First-principles data

Substitutional Al on the Si site (Al_Si) in Cs2SiSe4 (space group P-1) (1/4 substitution) was studied in AM05 (remark: doubtful: it includes the strain energy of another functional's geometry), where its substitutional energy equals 0.4 eV.

Substitutional P on the Si site (P_Si) (site 5 of 5) in ordered Ge0.375Si0.625 (space group P1) (1/20 substitution) was studied in PET-OMAD-S (machine-learned potential), where its substitutional energy equals 0.1 eV.

Within PET-OMAD-S (machine-learned potential), substitutional Ga on the Hg site (Ga_Hg) in LaHg intermetallic (space group P4/mmm) (+3% biaxial strain in the (001) plane, 1/16 doping) is found to have a substitutional energy of 0.0 eV.

Substitutional Si on the B site (Si_B) in BAl3P2As2 (space group P3m1) (1/4 substitution) was studied in TPSS (remark: doubtful: it includes the strain energy of another functional's geometry), where its substitutional energy equals -0.6 eV.

Al substituting for Ge in Ge2As2Te5 (space group P-3m1) (1 in 8) was studied in LDA (remark: doubtful: it includes the strain energy of another functional's geometry), where its substitutional energy equals -0.4 eV.

Within rev-vdW-DF2, substitutional Sb on the Te site (Sb_Te) (site 1 of 4) in Mo3WS4Te4 (space group P3m1) (1/12 substitution) is found to have a substitutional energy of 0.9 eV.

Substitutional Al on the Si site (Al_Si) (site 3 of 5) in Sn2Si5Ge7 (space group Cm) (1/15 substitution) was studied in AM05 (remark: doubtful: it includes the strain energy of another functional's geometry), where its substitutional energy equals -0.1 eV.

Within MACE-MPA-0 (machine-learned potential), Zn substituting for Ga in LiPtGa2 (space group Fm-3m) (1 in 16) is found to have a substitutional energy of -0.1 eV.